Simulation summary

the tetragonal PrRu2P2(100) surface in I4/mmm (8.1 Å thick) was studied in DFT (PBEsol) (remark: doubtful), where its near-Fermi-level density of states (DOS, window half-width ≈ 0.2 eV) equals 1.754 states/eV per atom. Within r2SCAN meta-GGA, the hexagonal WCr2(10-10) surface in P63/mmc (8.2 Å thick) is found to have a near-Fermi-level density of states (DOS, window half-width ≈ 0.2 eV) of 1.023 states/eV per atom. Within r2SCAN+SOC, the cubic thorium monoantimonide(110) surface in Pm-3m (16.2 Å thick) is found to have a near-Fermi-level density of states (DOS, window half-width ≈ 0.2 eV) of 0.962 states/eV per atom. Within N12, Sc3Ru2Ga in P4/mmm is found to have a near-Fermi-level density of states (DOS, window half-width ≈ 0.2 eV) of 0.519 states/eV per atom. the tetragonal HfZr2CN2(110) surface in I4/mmm (9.1 Å thick) was studied in MS-B86bl, where its near-Fermi-level density of states (DOS, window half-width ≈ 0.2 eV) equals 0.204 states/eV per atom. Within v2-sregTM, the (11-20) surface of BaSrPdAl in R3m (4.4 Å film) (remark: doubtful) is found to have a near-Fermi-level density of states (DOS, window half-width ≈ 0.2 eV) of 0.859 states/eV per atom. the cubic VMo(110) surface in Fd-3m (8.6 Å thick) was studied in r2SCAN meta-GGA (remark: doubtful), where its near-Fermi-level density of states (DOS, window half-width ≈ 0.2 eV) equals 1.008 states/eV per atom. the trigonal Y3PS2(11-20) surface in P-3m1 (7.8 Å thick) was studied in MS-PBEl, where its near-Fermi-level density of states (DOS, window half-width ≈ 0.2 eV) equals 0.493 states/eV per atom. the orthorhombic TiCuB(001) surface in Cmcm (7.5 Å thick) was studied in r2SCAN meta-GGA, where its near-Fermi-level density of states (DOS, window half-width ≈ 0.2 eV) equals 0.494 states/eV per atom. Within r2SCAN meta-GGA, Ni2ZrGe2 in I4/mmm is found to have a near-Fermi-level density of states (DOS, window half-width ≈ 0.2 eV) of 0.573 states/eV per atom. Within r2SCAN+SOC, the hexagonal tantalum monoarsenide(10-10) surface in P63/mmc (11.6 Å thick) is found to have a near-Fermi-level density of states (DOS, window half-width ≈ 0.2 eV) of 0.522 states/eV per atom. The (001) surface of Hf2CrN3 in I4/mmm (6.6 Å film) was studied in HSE06 hybrid DFT, where its near-Fermi-level density of states (DOS, window half-width ≈ 0.2 eV) equals 0.206 states/eV per atom, its spin polarization around the Fermi energy equals 0.03 % and its maximum atom-resolved spin moment equals 3.086 μ_B. the tetragonal Hf2Co2Au(100) surface in P4/mbm (6.9 Å thick) was studied in DFT-LDA (remark: doubtful), where its near-Fermi-level density of states (DOS, window half-width ≈ 0.2 eV) equals 0.831 states/eV per atom. Within N12, the rhombohedral Ta2NbWC4(11-20) surface in R3m (7.8 Å thick) is found to have a near-Fermi-level density of states (DOS, window half-width ≈ 0.2 eV) of 0.428 states/eV per atom. A (100)-oriented film of ZrPd2Zn2 (thickness ≈ 11 Å, indices referred to the ordered cell, Ni substituted for the outermost Pd) was studied in r2SCAN meta-GGA, where its near-Fermi-level density of states (DOS, window half-width ≈ 0.2 eV) equals 0.708 states/eV per atom. hexagonal La3Rh2NiSn3 in P-62m was studied in r2SCAN meta-GGA, where its near-Fermi-level density of states (DOS, window half-width ≈ 0.2 eV) equals 0.525 states/eV per atom. Within OFR2, orthorhombic TiMo in Pmmn is found to have a near-Fermi-level density of states (DOS, window half-width ≈ 0.2 eV) of 0.947 states/eV per atom. Within HSE06 hybrid DFT, a (110)-oriented film of ScPd (thickness ≈ 9 Å) is found to have a near-Fermi-level density of states (DOS, window half-width ≈ 0.2 eV) of 0.612 states/eV per atom. Within DFT (PBEsol), tetragonal Pt2AgGa2 in P4/mbm is found to have a near-Fermi-level density of states (DOS, window half-width ≈ 0.2 eV) of 0.214 states/eV per atom. A (10-10)-oriented film of platinum (around 10 angstroms thick, outermost platinum swapped out for rhodium) was studied in DFT (PBEsol), where its near-Fermi-level density of states (DOS, window half-width ≈ 0.2 eV) equals 1.774 states/eV per atom. the cubic YScZnIn(110) surface in F-43m (5.0 Å thick) was studied in r2SCAN meta-GGA, where its near-Fermi-level density of states (DOS, window half-width ≈ 0.2 eV) equals 1.288 states/eV per atom. Within HSE12s, a (100)-oriented film of MgRh2Zn2 (thickness ≈ 14 Å, indices referred to the ordered cell, Al substituted for the outermost Zn) is found to have a near-Fermi-level density of states (DOS, window half-width ≈ 0.2 eV) of 0.268 states/eV per atom. Within rev-vdW-DF2, monoclinic cobalt thiophosphate in C2/m is found to have a near-Fermi-level density of states (DOS, window half-width ≈ 0.2 eV) of 0.430 states/eV per atom. Within DFT (PBEsol), the (110) surface of Ti2Ag5 in I4/mmm (4.1 Å film) is found to have a near-Fermi-level density of states (DOS, window half-width ≈ 0.2 eV) of 0.850 states/eV per atom.